Computed values

Na3Sc3Ga2N6 in P-6, -0.8% biaxial strain in the (0001) plane by r2SCAN meta-GGA → strain normal to the (0001) plane 0.359 %
Rb2NaNF6 in Fm-3m, at the lattice parameters of Cs2NaNF6 by evGW0@r2SCAN → calculated band gap 6.1 eV